First-principles data

Calculations on Ir on Al's site in alpha-Al2O3 [R-3c] (charge -1, spin 1/2, about C1 symmetry, nucleus: Al with 6 O at 1.82 to 2.03 Å, 2.75 Å from the atom with the most spin) with DD-PBE0 on HSE06 geometries yield a quadrupole coupling eQVzz/h of ²⁷Al of -2.15 MHz and a net spin on the atom (in its Voronoi cell) of -0.001 electrons.